Simulation summary

| formula | symmetry | case | functional | ionization energy [eV] |
|---|---|---|---|---|
| FrAsSe3 | P21 | (100) surface, 14.8 Å film | HSE06 | 4.35 |